DFT results

HfMnCo₂Ir₂Ga₂ (P4̄m2, tetragonal); r2SCAN meta-GGA; site moments (Hf): -0.14 μB; site moments (Mn): 3.34 μB; site moments (Co): 1.26 μB
Fr₂NiPo₂ (Immm, orthorhombic); r²SCAN with spin–orbit coupling; r2SCAN gap with the coupling: 0.28 eV
BaLaTe₂ (R3̄m, rhombohedral); r²SCAN+rVV10; energy of formation: -1.9 eV per atom
HfV3Ga2N2 (P3m1); r2SCAN meta-GGA (remark: metallic, and in good metals electrons carry most of the heat); electronic thermal conductivity by Wiedemann Franz at 300 K: 11 W/(m K); bulk over shear modulus: 1.46; longitudinal sound speed: 6.05 km/s; transverse sound speed: 3.62 km/s; mean sound speed: 4.01 km/s; Debye temperature: 512 K; minimum lattice thermal conductivity: 1.4 W/(m K)
C14H23NO2 (P-1); r²SCAN+rVV10; energy of formation: -0.2 eV per atom
Bi₃Mg₂Sb₃O₁₄ (R3̄m, rhombohedral); HSE06 hybrid DFT; computed least direct gap: 4.18 eV; computed band gap with spin-orbit coupling: 3.51 eV; computed least direct gap with spin-orbit coupling: 3.64 eV
BaAu₂BiSb (P4/nmm, tetragonal); r²SCAN+rVV10; electrons per atom (filled shells, Ba 5p): 6.0; band centre from the Fermi level (filled shells, Ba 5p): -13.94 eV; electrons per atom (filled shells, Au 5d): 9.7; band centre from the Fermi level (filled shells, Au 5d): -4.78 eV; electrons per atom (filled shells, Bi 6s): 1.9; band centre from the Fermi level (filled shells, Bi 6s): -11.07 eV
LiCe₂AgO₂Te₂ (P4̄m2, tetragonal); r2SCAN meta-GGA; electrons per atom (filled shells, O 2p): 4.7; band centre from the valence band top (filled shells, O 2p): -4.62 eV; electrons per atom (filled shells, Te 5s): 1.7; band centre from the valence band top (filled shells, Te 5s): -11.75 eV; electrons per atom (filled shells, Te 5p): 4.9; band centre from the valence band top (filled shells, Te 5p): -3.14 eV